DFT results

Q: What does ωB97M-V/SMD//B3LYP-D4 give for the second transition state in the aqueous oxidation of the Si-Si bond of Si(OH)-Si at a corner of a ten-atom cage cut from silicon and capped with H, as on a (111) face (a cluster model of silicon) by H2O2 with HCl (3 further explicit waters, etchant at 1 mol/L, its parts already together, multistep oxidation; at this point: Si-O forms, Si-Si breaks, O-O breaks and H transfer)?
A: The Wiberg bond order between the central Si and the leaving Si is 0.75, the IAO charge on the central Si atom is 0.82 e and the intrinsic atomic orbital (IAO) charge of the departing silicon is 0.18 e.

Task: estimate the ωB97M-V/SMD//B3LYP-D4 result for the second transition state in the aqueous cleavage of the Si-Si bond of SiF3-SiH2CH3 (a cluster model of carbon-doped silicon) by F⁻ (3 further explicit waters, etchant at 1 mol/L, associative path; at this point: Si-O forms).
Answer: Wiberg bond order between the central Si and the leaving Si 0.87, IAO charge on the central Si atom 1.66 e, intrinsic atomic orbital (IAO) charge of the departing silicon 0.50 e and Wiberg bond index of the forming Si–O bond 0.15

Q: What does ωB97M-V/SMD//B3LYP-D4 give for the first intermediate in the aqueous cleavage of the Si-Si bond of SiF2-Si on an edge of a ten-atom cage cut from silicon and capped with H, as on a (100) face (a cluster model of silicon) by acid hydrolysis with H3O⁺ (3 further explicit waters, etchant at 1 mol/L, associative path; at this point: adduct)?
A: The Wiberg bond order between the central Si and the leaving Si is 0.93, the IAO charge on the central Si atom is 1.14 e, the intrinsic atomic orbital (IAO) charge of the departing silicon is -0.02 e and the new-bond Si–O Wiberg index is 0.34.

Task: estimate the ωB97M-V/SMD//B3LYP-D4 result for the first intermediate in the aqueous cleavage of the Si-Si bond of Si(OH)3-SiH2PH2 (a cluster model of phosphorus-doped silicon) by HF2⁻ (3 further explicit waters, etchant at 1 mol/L, associative path; at this point: adduct).
Answer: Wiberg bond order between the central Si and the leaving Si 0.84, IAO charge on the central Si atom 1.56 e, intrinsic atomic orbital (IAO) charge of the departing silicon 0.27 e and new-bond Si–F Wiberg index 0.43

Task: estimate the ωB97M-V/SMD//B3LYP-D4 result for the second transition state in the aqueous cleavage of the Si-Si bond of SiH(SiH3)2-SiH3 (a cluster model of silicon) by OH⁻ (6 further explicit waters, etchant at 1 mol/L, associative path; at this point: Si-Si breaks).
Answer: Wiberg bond order between the central Si and the leaving Si 0.29, IAO charge on the central Si atom 0.56 e and intrinsic atomic orbital (IAO) charge of the departing silicon -0.16 e

Q: What does ωB97M-V/SMD//B3LYP-D4 give for the intermediate in the aqueous oxidation of the Si-Si bond of Si(OH)3-SiH2PH2 (a cluster model of phosphorus-doped silicon) by HO2⁻ (3 further explicit waters, etchant at 1 mol/L, multistep oxidation; at this point: adduct)?
A: The Wiberg bond order between the central Si and the leaving Si is 0.80, the IAO charge on the central Si atom is 1.52 e and the intrinsic atomic orbital (IAO) charge of the departing silicon is 0.26 e.

Q: What does ωB97M-V/SMD//B3LYP-D4 give for the second transition state in the aqueous cleavage of the Si-Si bond of Si(SiH3)(OH)2-SiH3 (a cluster model of silicon) by F⁻ (2 further explicit waters, etchant at 1 mol/L, associative path; at this point: Si-Si breaks)?
A: The Wiberg bond order between the central Si and the leaving Si is 0.32, the IAO charge on the central Si atom is 1.45 e and the intrinsic atomic orbital (IAO) charge of the departing silicon is -0.19 e.

Task: estimate the ωB97M-V/SMD//B3LYP-D4 result for the second intermediate in the aqueous cleavage of the Si-Si bond of SiH3-SiH3 (a cluster model of silicon) by F⁻ (1 further explicit water, etchant at 1 mol/L, associative path; at this point: with the bond broken and a new group on the center).
Answer: Wiberg bond order between the central Si and the leaving Si 0.06, IAO charge on the central Si atom 1.05 e, intrinsic atomic orbital (IAO) charge of the departing silicon -0.24 e and new-bond Si–F Wiberg index 0.56

Q: What does ωB97M-V/SMD//B3LYP-D4 give for the first intermediate in the aqueous cleavage of the Si-Si bond of Si(SiH3)(OH)2-SiH3 (a cluster model of silicon) by HF2⁻ (1 further explicit water, etchant at 1 mol/L, associative path; at this point: adduct)?
A: The Wiberg bond order between the central Si and the leaving Si is 0.91, the IAO charge on the central Si atom is 1.14 e, the intrinsic atomic orbital (IAO) charge of the departing silicon is 0.30 e and the new-bond Si–F Wiberg index is 0.42.

Task: estimate the ωB97M-V/SMD//B3LYP-D4 result for the first intermediate in the aqueous oxidation of the Si-Si bond of SiF3-SiH3 (a cluster model of silicon) by H2O2 with NH3 (3 further explicit waters, etchant at 1 mol/L, its parts already together, multistep oxidation; at this point: adduct).
Answer: Wiberg bond order between the central Si and the leaving Si 0.90, IAO charge on the central Si atom 1.64 e, intrinsic atomic orbital (IAO) charge of the departing silicon 0.32 e and new-bond Si–O Wiberg index 0.37

Q: What does ωB97M-V/SMD//B3LYP-D4 give for the second transition state in the aqueous cleavage of the Si-Si bond of Si(OH)3-SiH2CH3 (a cluster model of carbon-doped silicon) by water (3 further explicit waters, in pure water, associative path; at this point: Si-Si breaks and 4 H transfers)?
A: The Wiberg bond order between the central Si and the leaving Si is 0.22, the IAO charge on the central Si atom is 1.86 e and the intrinsic atomic orbital (IAO) charge of the departing silicon is 0.00 e.

Task: estimate the ωB97M-V/SMD//B3LYP-D4 result for the first transition state in the aqueous oxidation of the Si-Si bond of SiH(SiH3)2-SiH3 (a cluster model of silicon) by H2O2 (1 further explicit water, etchant at 1 mol/L, multistep oxidation; at this point: Si-O forms).
Answer: Wiberg bond order between the central Si and the leaving Si 0.98, IAO charge on the central Si atom 0.00 e and intrinsic atomic orbital (IAO) charge of the departing silicon 0.48 e